{"compound": "In3AgLa", "space_group": "I4mm, tetragonal", "method": "r²SCAN", "La 5d PDOS at EF (states/eV/La atom)": 0.49, "La 4f PDOS at EF (states/eV/La atom)": 0.069, "Ag 4d PDOS at EF (states/eV/Ag atom)": 0.032, "In 5s PDOS at EF (states/eV/In atom)": 0.021, "In 5p PDOS at EF (states/eV/In atom)": 0.18}
{"compound": "TiMgSc", "space_group": "P4/nmm, tetragonal", "method": "r²SCAN", "Sc 3d PDOS at EF (states/eV/Sc atom)": 0.91, "Ti 3d PDOS at EF (states/eV/Ti atom)": 0.96}
{"compound": "IrMgLa4", "space_group": "F-43m, cubic", "method": "r²SCAN", "La 5d PDOS at EF (states/eV/La atom)": 0.90, "La 4f PDOS at EF (states/eV/La atom)": 0.076, "Ir 5d PDOS at EF (states/eV/Ir atom)": 0.21}
{"compound": "NaEu3S4O16", "space_group": "Pm, monoclinic", "method": "r²SCAN", "Eu 5d PDOS at EF (states/eV/Eu atom)": 0.013, "Eu 4f PDOS at EF (states/eV/Eu atom)": 4.97, "S 3p PDOS at EF (states/eV/S atom)": 0.003, "O 2p PDOS at EF (states/eV/O atom)": 0.010}